DFT results

An O atom (neighbours Ga at 1.83 Å (which has 5 O), Ga at 1.86 Å (4 O), In at 2.37 Å (3 O); 3.74 Å from the defect) at an O vacancy holding one H (charge -1; as H on metal; the missing O was bonded to 1 In and 3 Ga; nearest metals In at 2.0 Å, Ga at 2.1 Å, Ga at 2.2 Å, Ga at 2.4 Å and Ga at 3.2 Å) in amorphous InGaO_x (In/Ga = 1/2) was studied in r²SCAN (remark: such values missed their lab check; a learned potential made the glass; metals trap two of the electrons, and in HSE06 such forms are almost never as stable as charge +1), where its C_Q (e²qQ/h) of ¹⁷O equals 4.02 MHz and its η_Q equals 0.48.